Simulation summary

When MgInZr8Cu2 (space group I4/mmm, tetragonal) is calculated with HISS, the mean atomic volume is 21 A^3/atom. We ran HSE06+D3(BJ) on WSn2S5Te (space group P3m1, trigonal) and found that its calculated bandgap is 0.0 eV. When Ti3CO8 (space group P1) is calculated with HISS, the calculated minimum direct band gap is 6.021 eV and the hole conductivity effective mass (directional harmonic mean) is 3.199 m_e. We ran PBEsol+DMFT on VMoN (space group P4/nmm, tetragonal) and found that its maximum long-time d-shell magnetic moment in the paramagnetic phase is 0.184 μ_B, its largest equal-time local magnetic moment of any d shell is 1.758 μ_B and its mass enhancement factor is 1.259.